First-principles data

When gaseous c-Si5H10 (name: cyclopentasilane) is calculated with binary-encounter-Bethe (BEB) theory on G0W0 levels//ωB97X-D3(BJ) (remark: not checked against measurements), the k<sub>iz</sub> (Maxwellian, T<sub>e</sub> = 2 eV) is 8.5e-16 m³/s, the k<sub>iz</sub> (Maxwellian, T<sub>e</sub> = 3 eV) is 6.7e-15 m³/s, the k<sub>iz</sub> (Maxwellian, T<sub>e</sub> = 5 eV) is 4.1e-14 m³/s and the k<sub>iz</sub> (Maxwellian, T<sub>e</sub> = 10 eV) is 1.9e-13 m³/s.
We ran binary-encounter-Bethe (BEB) theory on G0W0 levels//ωB97X-D3(BJ) on gaseous AlMe2(O2CH) (name: (formato)dimethylaluminium) (remark: not checked against measurements) and found that its k<sub>iz</sub> (Maxwellian, T<sub>e</sub> = 2 eV) is 2.3e-16 m³/s, its k<sub>iz</sub> (Maxwellian, T<sub>e</sub> = 3 eV) is 2.2e-15 m³/s, its k<sub>iz</sub> (Maxwellian, T<sub>e</sub> = 5 eV) is 1.6e-14 m³/s and its k<sub>iz</sub> (Maxwellian, T<sub>e</sub> = 10 eV) is 9.1e-14 m³/s.
We ran binary-encounter-Bethe (BEB) theory on G0W0 levels//ωB97X-D3(BJ) on gaseous PtCl(CO) (name: carbonylchloroplatinum) (remark: not checked against measurements) and found that its k<sub>iz</sub> (Maxwellian, T<sub>e</sub> = 2 eV) is 3.6e-16 m³/s, its k<sub>iz</sub> (Maxwellian, T<sub>e</sub> = 3 eV) is 2.9e-15 m³/s, its k<sub>iz</sub> (Maxwellian, T<sub>e</sub> = 5 eV) is 1.9e-14 m³/s and its k<sub>iz</sub> (Maxwellian, T<sub>e</sub> = 10 eV) is 9.3e-14 m³/s.
When gaseous AlF2(NH2) (name: amidodifluoroaluminium) is calculated with binary-encounter-Bethe (BEB) theory on G0W0 levels//ωB97X-D3(BJ) (remark: not checked against measurements), the k<sub>iz</sub> (Maxwellian, T<sub>e</sub> = 2 eV) is 7.3e-17 m³/s, the k<sub>iz</sub> (Maxwellian, T<sub>e</sub> = 3 eV) is 7.5e-16 m³/s, the k<sub>iz</sub> (Maxwellian, T<sub>e</sub> = 5 eV) is 6.1e-15 m³/s and the k<sub>iz</sub> (Maxwellian, T<sub>e</sub> = 10 eV) is 3.9e-14 m³/s.
When gaseous Zr(NMe2)3(SMe) (name: tris(dimethylamido)(methanethiolato)zirconium) is calculated with binary-encounter-Bethe (BEB) theory on Hartree-Fock orbitals with an ωB97M-V threshold (remark: not checked against measurements), the k<sub>iz</sub> (Maxwellian, T<sub>e</sub> = 2 eV) is 1.3e-15 m³/s, the k<sub>iz</sub> (Maxwellian, T<sub>e</sub> = 3 eV) is 8.6e-15 m³/s, the k<sub>iz</sub> (Maxwellian, T<sub>e</sub> = 5 eV) is 4.9e-14 m³/s and the k<sub>iz</sub> (Maxwellian, T<sub>e</sub> = 10 eV) is 2.4e-13 m³/s.
When gaseous ZnCl(OiPr) (name: chloro(isopropoxo)zinc) is calculated with binary-encounter-Bethe (BEB) theory on G0W0 levels//ωB97X-D3(BJ) (remark: not checked against measurements), the k<sub>iz</sub> (Maxwellian, T<sub>e</sub> = 2 eV) is 2.7e-16 m³/s, the k<sub>iz</sub> (Maxwellian, T<sub>e</sub> = 3 eV) is 2.5e-15 m³/s, the k<sub>iz</sub> (Maxwellian, T<sub>e</sub> = 5 eV) is 1.8e-14 m³/s and the k<sub>iz</sub> (Maxwellian, T<sub>e</sub> = 10 eV) is 1e-13 m³/s.
When gaseous InHBr (name: bromohydridoindium) is calculated with binary-encounter-Bethe (BEB) theory on G0W0 levels//ωB97X-D3(BJ) (remark: not checked against measurements), the k<sub>iz</sub> (Maxwellian, T<sub>e</sub> = 2 eV) is 5.3e-16 m³/s, the k<sub>iz</sub> (Maxwellian, T<sub>e</sub> = 3 eV) is 3.6e-15 m³/s, the k<sub>iz</sub> (Maxwellian, T<sub>e</sub> = 5 eV) is 1.9e-14 m³/s and the k<sub>iz</sub> (Maxwellian, T<sub>e</sub> = 10 eV) is 8.2e-14 m³/s.
When gaseous Rh(OH)2 (name: dihydroxorhodium) is calculated with binary-encounter-Bethe (BEB) theory on G0W0 levels//ωB97X-D3(BJ) (remark: not checked against measurements), the k<sub>iz</sub> (Maxwellian, T<sub>e</sub> = 2 eV) is 3.2e-16 m³/s, the k<sub>iz</sub> (Maxwellian, T<sub>e</sub> = 3 eV) is 2.5e-15 m³/s, the k<sub>iz</sub> (Maxwellian, T<sub>e</sub> = 5 eV) is 1.5e-14 m³/s and the k<sub>iz</sub> (Maxwellian, T<sub>e</sub> = 10 eV) is 7.4e-14 m³/s.
We ran binary-encounter-Bethe (BEB) theory on G0W0 levels//ωB97X-D3(BJ) on gaseous CCl2Br2 (name: dibromodichloromethane) (remark: not checked against measurements) and found that its k<sub>iz</sub> (Maxwellian, T<sub>e</sub> = 2 eV) is 3.9e-16 m³/s, its k<sub>iz</sub> (Maxwellian, T<sub>e</sub> = 3 eV) is 3.6e-15 m³/s, its k<sub>iz</sub> (Maxwellian, T<sub>e</sub> = 5 eV) is 2.4e-14 m³/s and its k<sub>iz</sub> (Maxwellian, T<sub>e</sub> = 10 eV) is 1.2e-13 m³/s.
We ran binary-encounter-Bethe (BEB) theory on G0W0 levels//ωB97X-D3(BJ) on gaseous GeMe3(NiPr2) (name: (diisopropylamino)trimethylgermane) (remark: not checked against measurements) and found that its k<sub>iz</sub> (Maxwellian, T<sub>e</sub> = 2 eV) is 9.4e-16 m³/s, its k<sub>iz</sub> (Maxwellian, T<sub>e</sub> = 3 eV) is 7.1e-15 m³/s, its k<sub>iz</sub> (Maxwellian, T<sub>e</sub> = 5 eV) is 4.6e-14 m³/s and its k<sub>iz</sub> (Maxwellian, T<sub>e</sub> = 10 eV) is 2.4e-13 m³/s.
We ran binary-encounter-Bethe (BEB) theory on G0W0 levels//ωB97X-D3(BJ) on gaseous ZrCl(OEt) (name: chloro(ethoxo)zirconium) (remark: not checked against measurements; a ground state's spin is unsure) and found that its k<sub>iz</sub> (Maxwellian, T<sub>e</sub> = 2 eV) is 1.3e-15 m³/s, its k<sub>iz</sub> (Maxwellian, T<sub>e</sub> = 3 eV) is 6.9e-15 m³/s, its k<sub>iz</sub> (Maxwellian, T<sub>e</sub> = 5 eV) is 3.3e-14 m³/s and its k<sub>iz</sub> (Maxwellian, T<sub>e</sub> = 10 eV) is 1.4e-13 m³/s.
We ran binary-encounter-Bethe (BEB) theory on G0W0 levels//ωB97X-D3(BJ) on gaseous InCp3 (name: tris(cyclopentadienyl)indium) (remark: not checked against measurements) and found that its k<sub>iz</sub> (Maxwellian, T<sub>e</sub> = 2 eV) is 2.2e-15 m³/s, its k<sub>iz</sub> (Maxwellian, T<sub>e</sub> = 3 eV) is 1.3e-14 m³/s, its k<sub>iz</sub> (Maxwellian, T<sub>e</sub> = 5 eV) is 7e-14 m³/s and its k<sub>iz</sub> (Maxwellian, T<sub>e</sub> = 10 eV) is 3.2e-13 m³/s.
We ran binary-encounter-Bethe (BEB) theory on Hartree-Fock orbitals with an ωB97M-V threshold on gaseous SiI(NMe2)3 (name: tris(dimethylamino)iodosilane) (remark: not checked against measurements) and found that its k<sub>iz</sub> (Maxwellian, T<sub>e</sub> = 2 eV) is 1.1e-15 m³/s, its k<sub>iz</sub> (Maxwellian, T<sub>e</sub> = 3 eV) is 7.6e-15 m³/s and its k<sub>iz</sub> (Maxwellian, T<sub>e</sub> = 5 eV) is 4.4e-14 m³/s.
When gaseous GaMe2(NH3) (name: amminedimethylgallium) is calculated with binary-encounter-Bethe (BEB) theory on G0W0 levels//ωB97X-D3(BJ) (remark: not checked against measurements), the k<sub>iz</sub> (Maxwellian, T<sub>e</sub> = 2 eV) is 1.4e-15 m³/s, the k<sub>iz</sub> (Maxwellian, T<sub>e</sub> = 3 eV) is 6.3e-15 m³/s, the k<sub>iz</sub> (Maxwellian, T<sub>e</sub> = 5 eV) is 2.8e-14 m³/s and the k<sub>iz</sub> (Maxwellian, T<sub>e</sub> = 10 eV) is 1.2e-13 m³/s.
When gaseous RuH(CO)4 (name: tetracarbonylhydridoruthenium) is calculated with binary-encounter-Bethe (BEB) theory on G0W0 levels//ωB97X-D3(BJ) (remark: not checked against measurements), the k<sub>iz</sub> (Maxwellian, T<sub>e</sub> = 2 eV) is 5.2e-16 m³/s, the k<sub>iz</sub> (Maxwellian, T<sub>e</sub> = 3 eV) is 3.6e-15 m³/s, the k<sub>iz</sub> (Maxwellian, T<sub>e</sub> = 5 eV) is 2.1e-14 m³/s and the k<sub>iz</sub> (Maxwellian, T<sub>e</sub> = 10 eV) is 1.1e-13 m³/s.
We ran binary-encounter-Bethe (BEB) theory on Hartree-Fock orbitals with an ωB97M-V threshold on gaseous Y(OH)(OiPr)2 (name: hydroxodiisopropoxoyttrium) (remark: not checked against measurements) and found that its k<sub>iz</sub> (Maxwellian, T<sub>e</sub> = 2 eV) is 4.9e-16 m³/s, its k<sub>iz</sub> (Maxwellian, T<sub>e</sub> = 3 eV) is 4.1e-15 m³/s, its k<sub>iz</sub> (Maxwellian, T<sub>e</sub> = 5 eV) is 2.9e-14 m³/s and its k<sub>iz</sub> (Maxwellian, T<sub>e</sub> = 10 eV) is 1.6e-13 m³/s.
We ran binary-encounter-Bethe (BEB) theory on G0W0 levels//ωB97X-D3(BJ) on gaseous IrF4 (name: iridium tetrafluoride) (remark: not checked against measurements) and found that its k<sub>iz</sub> (Maxwellian, T<sub>e</sub> = 2 eV) is 4.1e-17 m³/s, its k<sub>iz</sub> (Maxwellian, T<sub>e</sub> = 3 eV) is 5.8e-16 m³/s, its k<sub>iz</sub> (Maxwellian, T<sub>e</sub> = 5 eV) is 5.9e-15 m³/s and its k<sub>iz</sub> (Maxwellian, T<sub>e</sub> = 10 eV) is 4.4e-14 m³/s.
We ran binary-encounter-Bethe (BEB) theory on G0W0 levels//ωB97X-D3(BJ) on gaseous NSi2H6 (name: disilylaminyl radical) (remark: not checked against measurements) and found that its k<sub>iz</sub> (Maxwellian, T<sub>e</sub> = 2 eV) is 2e-16 m³/s, its k<sub>iz</sub> (Maxwellian, T<sub>e</sub> = 3 eV) is 2e-15 m³/s, its k<sub>iz</sub> (Maxwellian, T<sub>e</sub> = 5 eV) is 1.4e-14 m³/s and its k<sub>iz</sub> (Maxwellian, T<sub>e</sub> = 10 eV) is 7.7e-14 m³/s.
When gaseous CoCl2Br (name: bromodichlorocobalt) is calculated with binary-encounter-Bethe (BEB) theory on G0W0 levels//ωB97X-D3(BJ) (remark: not checked against measurements), the k<sub>iz</sub> (Maxwellian, T<sub>e</sub> = 2 eV) is 2.5e-16 m³/s, the k<sub>iz</sub> (Maxwellian, T<sub>e</sub> = 3 eV) is 2.5e-15 m³/s, the k<sub>iz</sub> (Maxwellian, T<sub>e</sub> = 5 eV) is 1.8e-14 m³/s and the k<sub>iz</sub> (Maxwellian, T<sub>e</sub> = 10 eV) is 9.4e-14 m³/s.
We ran binary-encounter-Bethe (BEB) theory on G0W0 levels//ωB97X-D3(BJ) on gaseous Pd(OH)(dmap) (name: (1-dimethylamino-2-propoxo)(hydroxo)palladium) (remark: not checked against measurements) and found that its k<sub>iz</sub> (Maxwellian, T<sub>e</sub> = 2 eV) is 9.4e-16 m³/s, its k<sub>iz</sub> (Maxwellian, T<sub>e</sub> = 3 eV) is 6.5e-15 m³/s, its k<sub>iz</sub> (Maxwellian, T<sub>e</sub> = 5 eV) is 3.9e-14 m³/s and its k<sub>iz</sub> (Maxwellian, T<sub>e</sub> = 10 eV) is 1.9e-13 m³/s.
We ran binary-encounter-Bethe (BEB) theory on G0W0 levels//ωB97X-D3(BJ) on gaseous BO2 (name: boron dioxide) (remark: not checked against measurements) and found that its k<sub>iz</sub> (Maxwellian, T<sub>e</sub> = 2 eV) is 2e-17 m³/s, its k<sub>iz</sub> (Maxwellian, T<sub>e</sub> = 3 eV) is 3e-16 m³/s, its k<sub>iz</sub> (Maxwellian, T<sub>e</sub> = 5 eV) is 3.1e-15 m³/s and its k<sub>iz</sub> (Maxwellian, T<sub>e</sub> = 10 eV) is 2.2e-14 m³/s.